Task: estimate the PBEsol result for La3YIn4 [P4/mmm, #123].
Answer: a 3.815 Å, c 15.63 Å, theoretical density 7.041 g/cm3 and average distance from each atom to its closest neighbor 3.308 Å